First-principles data

[DFT-LDA] InAl2GaO6 (space group Cm) (remark: doubtful: it includes the strain energy of another functional's geometry): energy of mixing from InGa3O6 and InAl3O6 in the Cm structure = 4.872 meV/atom